{"compound": "diffusion of Sc along the fcc Rh Σ5 (310)[001] symmetric tilt GB", "method": "RPBE", "remark": "the same calculation in r2SCAN missed its lab check; may depend on the cell's width", "E_m^[001] (Sc interstitial/interstitialcy) [eV]": 1.13, "E_m^[1-30] (Sc interstitial/interstitialcy) [eV]": 1.40}